Simulation summary

Within DFT-PBEsol, Co2Pd2BiSbAs2 (Pmm2) (1 + 1 superlattice) is found to have a volume of 17.1 Å³ per atom.

A sheet of ScSbSe2Te (two layers, parallel, Te over Se) was studied in DFT (LDA) (remark: doubtful: the gap is so narrow that the bands may be crossed or inverted), where its calculated band gap equals 0.02 eV.

Within GW (G₀W₀@PBE), ordered In₀.₂₅Ga₀.₅Al₀.₂₅P (No. 6) is found to have a calculated band gap of 2.03 eV.

Within DFT-PBEsol, C₂Nb₂TaTi (No. 156) (periodic 1/1 multilayer) is found to have a density of states within about 0.4 eV of the Fermi level of 0.605 states/eV per atom.

Within PET-OMAD-S (machine-learned potential), Ir₂Zr (No. 227) is found to have an energy of formation of -0.68 eV per atom.

Within DFT-PBE, YTaO₄ (yttrium tantalate) (No. 119) is found to have a highest zone-centre vibration of the computed cell of 688.1 cm⁻¹.

Within PET-OMAD-S (machine-learned potential), HfMoCN (P-3m1) (4 + 4 superlattice) is found to have a volume of 11.1 Å³ per atom.

AgMgY (No. 194) was studied in vdW-DF-cx (remark: doubtful: it includes the strain energy of another functional's geometry), where its energy of formation equals -0.21 eV per atom.

An atomically thin sheet of CoBr₂ (cobalt(II) bromide) was studied in HSEsol (remark: doubtful: the run may have ended in a false, metastable or unconverged electronic or spin state), where its ionization potential equals 7.27 eV.

Within revPBE, Li₂NbO₇SrTa (No. 123) (periodic 2/2 multilayer) is found to have a hole mass (harmonic mean over directions) of 1.764 m_e.

CdHg₂S₆Zn₃ (No. 8) was studied in DFT-r2SCAN, where its energy of formation equals -0.65 eV per atom.

An atomically thin sheet of SSeZr (bilayer, 180° twist, S on top of Se) was studied in HSEsol, where its calculated band gap equals 1.04 eV.

A sheet of Sb2SeTe2 was studied in DFT-PBEsol, where its calculated band gap equals 0.81 eV.

Hf₂OS (No. 187) was studied in MACE-MPA-0+D3(BJ) (machine-learned potential), where its energy of formation equals -1.88 eV per atom.

An atomically thin sheet of SeTeW (bilayer, one layer rotated by 180°, Te at the hollow site) was studied in HSE06@PBE (remark: doubtful), where its electron affinity equals 4.08 eV.

An atomically thin sheet of WS₂ (tungsten disulfide) (bilayer, 180° twist, S on top of W) was studied in DFT (LDA), where its calculated smallest direct gap equals 1.861 eV.

As₂MgV (No. 194) was studied in DFT-r2SCAN, where its density of states within about 0.4 eV of the Fermi level equals 0.240 states/eV per atom, its spin polarisation near the Fermi level equals 33.78 % and its largest spin moment on one atom equals 1.154 μB.

Within DFT-HSE06, an atomically thin sheet of SnS₂ (tin disulfide) (180°-twisted bilayer, S-on-S stacking) is found to have a calculated smallest direct gap of 2.585 eV.

An atomically thin sheet of BiSbSe₂Te (180°-twisted bilayer, Se-on-Se stacking) was studied in HSEsol (remark: doubtful: it includes the strain energy of another functional's geometry), where its binding energy of the two layers equals 0.006 J/m².

Within PBE+D3, a sheet of InSe (remark: doubtful: it includes the strain energy of another functional's geometry) is found to have an energy of formation of -0.47 eV per atom.

Within rev-vdW-DF2, AsCrNbPW₂ (No. 99) (periodic 1/1 multilayer) is found to have a density of states within about 0.4 eV of the Fermi level of 0.582 states/eV per atom.

Within DFT-PBEsol, AgCl₂Na (No. 123) (periodic 1/1 multilayer) is found to have a static permittivity of 9.5.

Within PW91, AgCoCuNiSn₄ (No. 10) (periodic 1/1 multilayer) (remark: doubtful: it includes the strain energy of another functional's geometry) is found to have an energy of formation of -0.06 eV per atom.

Within DFT-r2SCAN, a sheet of MoSe2 (two layers, turned 180°, Se over Mo) is found to have an ionization potential of 5.26 eV.